{"formula": "tetragonal IrPt intermetallic", "sg": "I4₁/amd", "xc": "optPBE-vdW", "remark": "doubtful: it includes the strain energy of another functional's geometry", "ΔHf [eV per atom]": 0.09}
{"formula": "trigonal Ta₃Si₅C₈", "sg": "P3m1", "xc": "PET-OMAD-S (machine-learned potential)", "ΔHf [eV per atom]": 0.01}